Calculated properties

compound & symmetry & method & remark & energy of mixing ΔE$_{mix}$ (reference states: Ni$_{5}$Cu$_{6}$ and Ni$_{5}$Co$_{6}$, both in space group C2/m) [meV per atom] \\
\hline
Cu$_{4}$Co$_{2}$Ni$_{5}$ & #8 & HSE & doubtful: it includes the strain energy of another functional's geometry & -26.18 \\